First-principles data

near-interface V_C for SiO₂ on polar-face 4H-SiC (model 3), SiO₂ on silicon-face (0001) 4H-SiC, site in the SiC 3.8 Å away from interface 1, with 4 nearest-neighbour Si
functional: TASK
remark: one site in one model; shallow levels aren't counted
stable charge state at the VBM of 4H-SiC: 2 e
stable charge q for a Fermi energy at the 4H-SiC conduction-band edge: -2 e

H₂O* → OH* + H* on Ru(0001) already carrying 5.9 × 10¹⁴ C₂H₅/cm², periodic surface cell of 1.02 square nanometres
functional: RPBE//rev-vdW-DF2
remark: it binds differently on the clean surface
transition-state destabilization relative to the clean surface, both energies referenced to the gas (positive = less stable): 0.40 eV

amorphous gallium-zinc oxide (1:5 Ga:Zn), Zn atom (bonded to 4 O; 3.61 Å from the defect) at an O vacancy (charge 0; the missing O was bonded to 1 Ga and 2 Zn; nearest metals Ga at 1.5 Å, Zn at 1.5 Å, Zn at 2.2 Å, Zn at 3.2 Å and Zn at 3.6 Å)
functional: r²SCAN
remark: such values missed their lab check; a learned potential made the glass
⁶⁷Zn C_Q: -26.7 MHz
quadrupolar asymmetry: 0.67

the aqueous oxidation of the Si-Ge bond of Si(OH)3-GeH3 (a cluster model of SiGe) by H2O2 with HCl, 3 further explicit waters, etchant at 1 mol/L, its parts already together, multistep oxidation
functional: ωB97M-V/SMD//B3LYP-D4
remark: this method missed its lab check
free energy of the pre-reaction complex with respect to the isolated reactants at 25 °C: 12.8 kJ/mol
relative Gibbs free energy of TS1 (Si-O bond forming and 2 H transfers, 25 °C, separated reactants set to zero): 57.5 kJ/mol
free energy ΔG of the reaction intermediate referenced to infinitely separated reactants (adduct, 25 °C): 51.7 kJ/mol
ΔG(TS2) vs. separated reactants (Ge–O forming, Si–Ge and O–O breaking, H transfer, 25 °C): 94.3 kJ/mol
product-complex free energy at 25 °C, referenced to the free reactants: -471.2 kJ/mol

diamond-cubic Ge (No. 227), boron–nitrogen complex (BGe–NGe), N↑ − N↓ equivalent to 0 μB at q = 0 and 1 μB at q = -1
functional: DD-r2SCAN
remark: the pair isn't bound at some charges
ε(0/-1) − E_v: 0.48 eV
E_c − ε(0/-1): 0.22 eV

amorphous indium-gallium oxide (1:5 In:Ga), Ga atom (bonded to 5 O at 1.88 to 2.00 Å) (the higher in coupling of 2 such), quenched structure 5, no defects
functional: LAK on r2SCAN geometries
remark: such values missed their lab check; a learned potential made the glass
⁷¹Ga quadrupole coupling C_Q (eQV_zz/h): 24.7 MHz

amorphous Ga-Zn oxide (Ga:Zn = 1:1), Ga atom (bonded to 4 O; 2.57 Å from the defect) at an O vacancy (charge +2; the missing O was bonded to 2 Ga and 1 Zn; nearest metals Ga at 1.7 Å, Ga at 2.0 Å, Zn at 2.3 Å, Ga at 2.6 Å and Ga at 2.7 Å)
functional: r²SCAN
remark: not checked against measurements; a learned potential made the glass; without the cell's charged background, about 0.2 eV higher per unit of positive charge; with the core hole its sign may differ
Ga 1s binding energy shift without final-state effects, relative to the Ga average in the defect-free film: 0.16 eV
initial-state Ga 1s core-level shift (CLS) from the same atom's binding energy in the pristine structure: 0.44 eV

monoclinic ZrO₂ (No. 14), carbon–calcium complex (CO–CaZr), charge -1, spin 1/2, on the O site with 3 Zr at a mean 2.09 Å, about C1 symmetry, nucleus: O with 3 Zr at 2.04 to 2.16 Å, 2.74 Å from the atom with the most spin
functional: r2SCAN on HSE06 geometries
Voronoi atomic spin population ρ: 0.031 electrons